## SrSnO₃(001)/InP(110)
r²SCAN+rVV10 results
work of separation: 1.57 J/m²
shortest distance across: 1.61 Å
interface dipole: -0.309 eV

## WSe₂/ZrS₃ vdW heterojunction
r²SCAN+rVV10 with HSE06 band edges results
remark: this method failed a lab check: barrier for holes
hole barrier from the lower sheet into the upper: -1.35 eV

## La₃TaO₇(110)/Ba₂ZnAs₂(110)
r²SCAN+rVV10 results
work of separation: 1.34 J/m²
shortest distance across: 2.43 Å
interface dipole: -1.44 eV

## TiAlN₂(001) [rock salt (100)]/ZnTiO₃(10-14)
r²SCAN+rVV10 results
shortest distance across: 1.79 Å
interface dipole: -1.63 eV

## InGaN₂(100) [wurtzite (11-20)]/Ba₃Nb₂O₈(0001)
r²SCAN+rVV10 results
work of separation: 0.780 J/m²
shortest distance across: 2.24 Å
interface dipole: 2.74 eV

## LuNb on amorphous HfO2
DFT (r2SCAN) results
remark: a learned potential made the glass; this method failed a lab check: effective work function on HfO₂
effective work function: 3.33 eV

## GaP(110)/ZnSiAs₂(110)
r²SCAN+rVV10 results
work of separation: 1.93 J/m²
shortest distance across: 2.28 Å
interface dipole: 0.0281 eV

## SrMg(110)/AlWO₄(20-1)
r²SCAN+rVV10 results
remark: this method failed a lab check: work of separation
work of separation: 2.25 J/m²

## Fm-3m Cu(111) on P63/m PrBr3(10-10)
r²SCAN+rVV10 results
remark: this method failed a lab check: work of separation
work of separation: 0.316 J/m²

## W₀.₅Mo₀.₅Se₂/HfSe₂ vdW heterojunction
HSE06 with r²SCAN's spin-orbit shift results
theoretical lower sheet's gap: 1.13 eV
theoretical upper sheet's gap: 1.76 eV

## Fm-3m Ag(100) on Fm-3m VN(100)
r²SCAN+rVV10 results
work of separation: 1.50 J/m²
shortest distance across: 2.38 Å
contact potential: 0.506 eV

## Fm-3m PbSe(110) on I41/amd ZrSiO4(100)
r²SCAN+rVV10 with HSE06 band edges results
valence offset (film less substrate): 3.80 eV
conduction offset (film less substrate): -2.38 eV

## KBiS₂(10-14) grown on cubic CdS(110)
r²SCAN+rVV10 with HSE06 band edges results
valence offset (film less substrate): -0.223 eV
conduction offset (film less substrate): -0.640 eV

## In0.75Ga0.25As/In0.125Al0.375Ga0.5As on InP(001)
HSE06 + SOC results
electron barrier from the first layer into the second: 0.652 eV
hole barrier from the first layer into the second: 0.122 eV
theoretical first layer's gap: 0.448 eV
theoretical second layer's gap: 1.22 eV

## ScOBr/SnSe vdW heterojunction
HSE06 with r²SCAN's spin-orbit shift results
theoretical lower sheet's gap: 1.51 eV
theoretical upper sheet's gap: 4.83 eV

## NiSb₂(101)/α-W(100), lattice match 2
r²SCAN+rVV10 results
work of separation: 3.20 J/m²
shortest distance across: 2.60 Å
contact potential: 0.262 eV